DFT results

ZnP₂ (space group P3̄m1); LDA; density of states N(E) averaged over approximately EF ± 0.2 eV 0.271 states/eV per atom; mean carrier speed at the Fermi energy 9.764 10⁵ m/s
IrGe (space group P2₁3), on the lattice of CoGe; LDA; density of states N(E) averaged over approximately EF ± 0.2 eV 0.097 states/eV per atom
body-centered cubic Au; LDA; density of states N(E) averaged over approximately EF ± 0.2 eV 0.288 states/eV per atom; mean carrier speed at the Fermi energy 13.75 10⁵ m/s
CoSn2 (space group I4/mcm); PBEsol; density of states N(E) averaged over approximately EF ± 0.2 eV 0.498 states/eV per atom; Drude plasma energy ħω_p averaged over directions 4.537 eV; ωp (basal plane) 4.898 eV; Drude plasma energy ħω_p along the c axis 3.711 eV; bulk resistivity × MFP, directional mean 13.89 10⁻¹⁶ Ω m²; in-plane ρλ product 12.09 10⁻¹⁶ Ω m²